DFT results

Task: estimate the DFT (r2SCAN) result for a neutral Ni-site vacancy in orthorhombic NiTaGe (Pnma) (Ni-rich conditions).
Answer: defect formation energy (no ionic relaxation) 1.39 eV and change in total magnetic moment 0.0 μB

Q: What does DFT (r2SCAN) give for cubic PtRhMg2 (100) (Fm-3m) (outermost layer half a plane of RhPt, subsurface 2 Mg)?
A: The WF is 4.10 eV.

Task: estimate the r2SCAN+rVV10 with HSE06 band edges result for V on Cu's site in Cu2CdGeTe2Se2 (C2) (in the growth that favours it most) (remark: further charges may be stable).
Answer: E_f(q = +2, E_F = E_VBM) 1.21 eV and E_f(q = +1, E_F = E_VBM) 1.42 eV

Q: What does DD-RSH-CAM give for Sb incorporated on the Sn sublattice in orthorhombic Sn7Ti3O20 (Cmmm) (crystallographic site 4l, atomic coordinates 0, 0.5, 0.1)?
A: The charge-state transition level (0/+) referenced to the VBM is 3.63 eV and the charge-state transition level (0/+) under the CBM is 1.46 eV.